formula & symmetry & functional & energy of mixing from MgHfRhGa and MgZrRhGa in the F-43m structure [meV/atom] \\
\hline
Mg2HfZrRh2Ga2 & P-4m2 & PET-OMat-S (machine-learned potential) & -1.178 \\